Q: What does DFT-HSE06 give for a H_{i} center in w-indium nitride (charge +1) (remark: from a small supercell, whose images affect the defect strongly; rough, as an atom is too loosely held to be harmonic)?
A: The H–N stretching force constant for the nearest N atom is 36.0 eV/Å², the radial force constant k_r between H and each of its 3 nearest In neighbours is 2.9 eV/Å² and the H–N stretching force constant for the 2nd to 3rd nearest N atoms is -0.2 eV/Å².